Simulation summary

Compound & Space group & System & Theory & Remark & Result \\
\hline
hexagonal Ti & No. 194 & $\mathrm{S_{i}}$ defect, most stable site, S next to 6 Ti & DFT-r2SCAN & - & shortest S-Ti interatomic distance 2.29 Å; distance from S to the nearest ideal Ti lattice site 2.05 Å \\
non-crystalline GeSe$_2$ & - & reaction Se-Se + HCl → Se-Cl + H-Se of one molecule with one Se-Se bond, at one 2.34 Å bond picked for a low transition state and for a low product, with the attacked Se bonded to 1 Se and 1 Ge, and the leaving Se to 1 Se and 1 Ge at an angle of 101° to the bond & r²SCAN on r²SCAN+rVV10 geometries & barely checked against measurements; a learned potential made the glass; other bonds change too; probably about 0.2 eV too low, to judge by coupled cluster on molecules; the highest of 2 saddles; the attacked bond doesn't fully break; counted from a lower form of the glass & saddle-point energy (isolated molecule + pristine glass taken as zero) 1.22 eV \\
GaN(0001) (0.75 ML OH + 0.25 ML H$_2$O, occupying all Ga top sites) & - & etch step *Ga + *OH + HBr(g) → *Ga-Br + H2O(g) (HBr turning OH into H2O), 1.05 nm² cell & r²SCAN+rVV10 & not checked against measurements; other bonds change too; the polar slab has an unscreened field; the surface is metastable, as it has a lower form & ΔE (separated reactants → separated products) -0.50 eV; ΔE$_{rxn}$ (separated reactants → adsorbed products, before desorption) -0.77 eV \\
HfS$_2$ (P-3m1) with 11.1% Ta substitution for Hf (1.7×10²¹ cm⁻³) & - & bulk layered crystal, periodic array of neutral dopants, at the undoped r2SCAN+rVV10 lattice, no spin-orbit coupling & TASK on r²SCAN+rVV10 geometries & not checked against measurements; its carriers are neither clearly free nor bound & net magnetic moment per dopant 1 Bohr magnetons; magnetic moment of the tantalum atom 0.52 Bohr magnetons; magnetic moment on the ligands of Ta -0.07 Bohr magnetons \\
GaP & - & nearest-neighbor $\mathrm{Si_{Ga}}$–$\mathrm{Si_{Ga}}$ pair, charge +1, spin 1/2, about C2v symmetry, nucleus: Si with 4 P at 2.28 to 2.31 Å, part of the defect and with the most spin, mean of 2 alike & DD-PBE0 on HSE06 geometries & - & ∫(ρ↑ − ρ↓) dV over the atom's Voronoi cell 0.159 electrons \\
polar orthorhombic (Pca21) Hf0.5Zr0.5O2 with Ba on 3.12% of the cation sites and compensating vacancies on 1.56% of the O sites & - & (111) film at -2% biaxial strain, one quasi-random Zr16Hf15BaO63 cell, uniform polarization reversal through the tetragonal structure & r²SCAN+rVV10 & not checked against measurements; the tetragonal structure is distorted; the reversed state isn't stable & E$_b$ to reach the tetragonal phase 37.1 meV per formula unit \\
tetragonal rutile SnO$_2$ & - & nearest-neighbor $\mathrm{In_{Sn}}$–$\mathrm{Ga_{Sn}}$ pair, charge -1, spin 1/2, about Cs symmetry, nucleus: Ga with 6 O at 1.91 to 2.13 Å, part of the defect, 2.13 Å from the atom with the most spin & r²SCAN on HSE06 geometries & the isotropic part lacks core polarization; in a test radical the isotropic part was over 25% off the all-electron value & ⁶⁹Ga isotropic hyperfine coupling -39.9 MHz; Ga-69 dipolar hyperfine constant A$_{dip}$ (A∥ = A$_{iso}$ + 2A_dip) 0.45 MHz \\
α-Al2O3 & R-3c & Ge on Al's site next to La on Al's site, charge +2, spin 1/2, about C1 symmetry, nucleus: Al with 6 O at 1.78 to 2.24 Å, 2.24 Å from the atom with the most spin & r²SCAN on HSE06 geometries & the isotropic part lacks core polarization & isotropic hyperfine parameter a for ²⁷Al -15.5 MHz; axial part b of the aluminum-27 hyperfine interaction (A∥ = A$_{iso}$ + 2b) -0.40 MHz \\
non-crystalline Ga$_2$O$_3$ & - & reaction Ga-O + H2S → Ga-SH + H-O of one molecule with one Ga-O bond, at one 2.01 Å bond picked as typical, with the attacked Ga bonded to 6 O, and the leaving O to 3 Ga at angles of 107° and 131° to the bond & r²SCAN+rVV10 & barely checked against measurements; a learned potential made the glass; other bonds change too; probably about 0.2 eV too low, to judge by coupled cluster on molecules; the search is unsure in glasses with a metal & saddle-point energy (isolated molecule + pristine glass taken as zero) 2.67 eV; energy barrier relative to the most stable pre-reaction complex at the bond 0.26 eV \\
monoclinic HfO$_2$ & No. 14 & substitutional vanadium on the Hf site, charge +2, spin 1/2, about C1 symmetry, nucleus: Hf with 7 O at 2.01 to 2.29 Å, 2.14 Å from the atom with the most spin & DD-PBE0 on HSE06 geometries & a lower, rearranged state exists & ∫(ρ↑ − ρ↓) dV over the atom's Voronoi cell -0.011 electrons \\
free-standing (211) slab of antipolar orthorhombic (Pbca) Hf$_{0.5}$Zr$_{0.5}$O$_2$ with 5 cation layers & - & indexed on a 10.0 × 5.2 × 5.1 Å cell, Hf and Zr in alternate planes, in-plane lattice relaxed, with areas as cut, bare & r²SCAN+rVV10 & not checked against measurements & average bond length in cation layer 1 from the surface with the higher vacuum level 2.110 Å; average bond length in cation layer 2 from the surface with the higher vacuum level 2.131 Å; average bond length in cation layer 3 from the surface with the higher vacuum level 2.131 Å; average bond length in cation layer 4 from the surface with the higher vacuum level 2.131 Å; average bond length in cation layer 5 from the surface with the higher vacuum level 2.110 Å \\
monoclinic ZrO$_2$ & - & nearest-neighbor $\mathrm{Si_{Zr}}$–$\mathrm{Al_{Zr}}$ pair, charge -1, atom: O with 1 Si at 1.66 Å, 1 Al at 1.98 Å and 1 Zr at 2.19 Å, 1.7 Å from the defect & r²SCAN ΔSCF & such values missed their lab check & O 1s core-level shift relative to the same site in the perfect crystal 0.74 eV; O 1s BE shift referenced to the mean over O sites in the pristine host 0.52 eV; initial-state contribution to the O 1s core-level shift relative to the same site in the perfect crystal 0.09 eV; final-state contribution to the O 1s core-level shift relative to the same site in the perfect crystal 0.65 eV \\
pristine (111) facet of Ni & - & ordered monolayer of the thiol C11H24OS (R-SH → RS* + ½ H2, R = 11-hydroxyundecyl), 3.85 molecules per nm², 1 per cell & optB88-vdW on rev-vdW-DF2 geometries & this kind of calculation missed its lab check; such changes were mostly too negative; noisy by about 0.05 eV & work function change upon coating -1.51 eV \\
non-crystalline Si$_4$O$_5$N$_2$ & - & reaction Si-O + HCl → Si-Cl + H-O of one molecule with one Si-O bond, at one 1.62 Å bond picked as typical, with the attacked Si bonded to 3 O and 1 N, and the leaving O to 2 Si at an angle of 124° to the bond & r²SCAN+rVV10 & this method missed its lab check on reaction energies; a learned potential made the glass; the attacked bond doesn't fully break & reaction energy ΔE referenced to the isolated molecule and the bare glass, negative if favorable 1.54 eV \\
a-Ga-Zn-O (cation ratio Ga:Zn = 1:2) & - & O atom (bonded to 2 Ga and 1 Zn; 3.28 Å from the defect) at an O vacancy (charge +2; the missing O was bonded to 1 Ga and 3 Zn; nearest metals Zn at 2.3 Å, Zn at 2.4 Å, Zn at 2.7 Å, Ga at 3.0 Å and Ga at 3.5 Å) & DFT-r2SCAN & such values missed their lab check; a learned potential made the glass & NQCC C_Q for ¹⁷O 4.69 MHz; η$_Q$ 0.83 \\
bare Pt(111) & - & ordered monolayer of the phosphonic acid C18H39O3P (R-PO(OH)2 → RPO3H* + ½ H2, R = octadecyl), 3.75 molecules per nm², 1 per cell & rev-vdW-DF2 & this kind of calculation missed its lab check & height of the monolayer's topmost atom above that of the uncoated surface, excluding hydrogen atoms 17.9 Å \\